DFT results

amorphous InGaZnO4 quenched at 270 K/ps, In atom (bonded to 5 O; 2.67 Å from the defect) at an O vacancy holding one H (charge +1; as H on metal; the missing O was bonded to 2 In and 1 Ga; nearest metals Ga at 1.5 Å, In at 2.2 Å, In at 2.7 Å, Ga at 3.5 Å and Ga at 3.6 Å); r2SCAN (remark: not checked against measurements; a learned potential made the glass; without the cell's charged background, about 0.2 eV higher per unit of positive charge; with the core hole its sign may differ); In 1s BE shift (initial state only) vs. mean In BE of the defect-free film: 0.54 eV; ΔE_B(In 1s, initial state) with respect to the same site in the defect-free cell: 0.21 eV